{"formula": "amorphous iron-tantalum-silicon (64 at.% Fe, 20 at.% Ta and 16 at.% Si)", "xc": "DFT-r2SCAN", "remark": "a learned potential made the glass", "density [g/cm3]": 9.737, "mean coordination number": 12.5, "bond length averaged over all bonds [Å]": 2.658, "energy of formation ΔE_f [eV per atom]": -0.0416}
{"formula": "a-Ti17.7Ta10.7Te3.2O68.5", "xc": "r2SCAN+rVV10", "remark": "a learned potential made the glass", "density [g/cm3]": 5.501, "Young modulus [GPa]": 95.6, "mean coordination of the cations": 5.46, "bond length averaged over all bonds [Å]": 1.940, "energy of formation ΔE_f [eV per atom]": -2.97}
{"formula": "amorphous Ge15Te78Se7", "xc": "r2SCAN with HSE06's shift", "remark": "a learned potential made the glass", "n (λ = 1550 nm)": 4.443}
{"formula": "amorphous (SnO2)0.44(In2O3)0.2(Ga2O3)0.133(ZnO)0.227", "xc": "r2SCAN with HSE06's shift", "remark": "a learned potential made the glass", "n (λ = 633 nm)": 2.061}
{"formula": "a-SiN0.429 (density 2.268 g/cm³)", "xc": "r2SCAN+rVV10", "remark": "a learned potential made the glass", "Young modulus [GPa]": 120, "mean coordination number": 3.62, "bond length averaged over all bonds [Å]": 2.085, "energy of formation ΔE_f [eV per atom]": -0.329, "pressure (p) [GPa]": -4.8}
{"formula": "a-Zr20.1Al15.8O64", "xc": "r2SCAN with HSE06's shift", "remark": "a learned potential made the glass", "computed E_g (Tauc) [eV]": 5.30, "n (λ = 633 nm)": 1.997}
{"formula": "amorphous arsenic-tellurium-selenium-sulfur (46 at.% As, 5 at.% Te, 29 at.% Se and 20 at.% S)", "xc": "r2SCAN with HSE06's shift", "remark": "a learned potential made the glass", "n (λ = 1550 nm)": 2.895}
{"formula": "amorphous iron-silicon-boron (66 at.% Fe, 15 at.% Si and 19 at.% B)", "xc": "DFT-r2SCAN", "remark": "a learned potential made the glass", "density [g/cm3]": 6.803, "mean coordination number": 11.9, "bond length averaged over all bonds [Å]": 2.459, "energy of formation ΔE_f [eV per atom]": -0.0590}
{"formula": "a-Sn15.6Al9.9In6.8Zn5.7O62", "xc": "r2SCAN with HSE06's shift", "remark": "a learned potential made the glass", "n (λ = 633 nm)": 1.983}
{"formula": "amorphous Ge18Si16Sn6Te60", "xc": "r2SCAN with HSE06's shift", "remark": "a learned potential made the glass", "n (λ = 1550 nm)": 3.864}
{"formula": "a-In16.3Sn11.2W6.4O66.1", "xc": "r2SCAN with HSE06's shift", "remark": "a learned potential made the glass", "computed E_g (Tauc) [eV]": 3.33, "n (λ = 633 nm)": 2.074}
{"formula": "amorphous germanium-arsenic-selenium (13 at.% Ge, 16 at.% As and 71 at.% Se)", "xc": "DFT-r2SCAN", "remark": "a learned potential made the glass", "static relative permittivity ε_r": 8.45}
{"formula": "a-(Ti0.5Zr0.3Hf0.2)O2", "xc": "r2SCAN with HSE06's shift", "remark": "a learned potential made the glass", "computed E_g (Tauc) [eV]": 4.21, "n (λ = 633 nm)": 2.276}
{"formula": "a-In26.9Zn6.5Ga4.5Sn2.9O59.3", "xc": "r2SCAN with HSE06's shift", "remark": "a learned potential made the glass", "n (λ = 633 nm)": 2.115}
{"formula": "a-B18.1Al12.7Si7.7O61.5", "xc": "r2SCAN+rVV10", "remark": "a learned potential made the glass", "density [g/cm3]": 2.271, "Young modulus [GPa]": 60.2, "mean coordination of the cations": 3.66, "bond length averaged over all bonds [Å]": 1.588, "energy of formation ΔE_f [eV per atom]": -2.81}
{"formula": "a-ZTO (Sn:Zn = 77:23)", "xc": "r2SCAN with HSE06's shift", "remark": "a learned potential made the glass", "n (λ = 633 nm)": 2.080}
{"formula": "amorphous Al54La46 oxynitride with 10% N", "xc": "DFT-r2SCAN", "remark": "a learned potential made the glass", "static relative permittivity ε_r": 16.7}
{"formula": "a-Zr23.9Al6Sc5.3O64.8", "xc": "DFT-r2SCAN", "remark": "a learned potential made the glass", "static relative permittivity ε_r": 20.1}
{"formula": "amorphous Hf69Zn31 oxide", "xc": "DFT-r2SCAN", "remark": "a learned potential made the glass", "static relative permittivity ε_r": 18.2}
{"formula": "a-In26Sn7.9Ge3.8O62.3", "xc": "DFT-r2SCAN", "remark": "a learned potential made the glass", "static relative permittivity ε_r": 14.7}
{"formula": "amorphous gallium-germanium-selenium (23 at.% Ga, 28 at.% Ge and 49 at.% Se)", "xc": "DFT-r2SCAN", "remark": "a learned potential made the glass", "static relative permittivity ε_r": 17.2}
{"formula": "amorphous Zr66Ti34 oxide", "xc": "r2SCAN with HSE06's shift", "remark": "a learned potential made the glass", "computed E_g (Tauc) [eV]": 4.35, "n (λ = 633 nm)": 2.250}
{"formula": "amorphous Sb21Ge9Se70", "xc": "r2SCAN with HSE06's shift", "remark": "a learned potential made the glass", "n (λ = 1550 nm)": 2.888}
{"formula": "amorphous germanium-arsenic-tellurium-sulfur (47 at.% Ge, 15 at.% As, 29 at.% Te and 9 at.% S)", "xc": "DFT-r2SCAN", "remark": "a learned potential made the glass", "static relative permittivity ε_r": 27.4}